Simulation summary

Ni3ZnN (Pm-3m) by DFT-PBEsol → mean density of states in a window of roughly ±0.4 eV centred on EF 0.723 states/eV per atom
trigonal Cu₂Ag₃Co (P3m1) by PBEsol+DMFT → maximum PM-phase persistent d-shell moment 1.570 μB, largest equal-time local magnetic moment of any d shell 1.847 μB, quasiparticle mass renormalisation 5.220
tetragonal HfScSb (P4/nmm), neutral native Sc interstitial (Scᵢ), simulation box of 24 atoms by optB86b-vdW → mean density of states in a window of roughly ±0.4 eV centred on EF 0.859 states/eV per atom
monoclinic Se₂S (P2₁), substitutional Cl impurity at the Se site (ClSe) (site 2 of 2), 1 of 24 replaced by rVV10 → total magnetic moment per cell 1 μB, max. atomic spin moment ms 0.235 μB
rhombohedral Nb₃TiC₂N₂ (R3m), neutral H in an interstitial position (Hᵢ), simulation box of 32 atoms by r2SCAN+SOC → mean density of states in a window of roughly ±0.4 eV centred on EF 0.296 states/eV per atom
orthorhombic ordered MoS₁.₅Se₀.₅ (Pmc2₁), 2D form, 4 monolayers by vdW-DF3-opt2 (remark: doubtful) → ionisation energy 5.98 eV
tetragonal ZnRuBaP (P4/nmm), (1 0 0) slab, 7.9 Å slab by BEEF-vdW → work function Φ 3.09 eV
Rb2LiAlH6 (Fm-3m), (110) surface, 8.4 Å film by DFT-HSE06 → surface energy σ 0.35 J/m2
rhombohedral bismuth indate (R3c), substitutional Ga impurity at the In site (GaIn), 1 of 8 replaced by DFT-r2SCAN → cell length a 5.824 Å, lattice parameter c 14.54 Å, average distance from the dopant site to its 6 nearest neighbors 2.050 Å, ΔV_atom/V_atom -1.784 %
ZrSbSe (C2/m), Ge substituting for Sb, 1 in 10 by DFT-HSE06 → ΔE_sub 0.38 eV
double perovskite lanthanum zinc titanate, substitutional Cl impurity at the O site (ClO) (site 3 of 3), 1 of 24 replaced by r2SCAN+rVV10 → ΔE_sub 4.29 eV
hexagonal Zn₅Au (P6̄2m), (101̄0) slab, 16.5 Å slab by HSE03 → computed band gap 0.00 eV